First-principles data

Within DFT (r2SCAN), Co6Zn3Al2Ga [Cmmm, orthorhombic] is found to have a density of states N(E) averaged over approximately EF ± 0.4 eV of 0.617 states/eV per atom.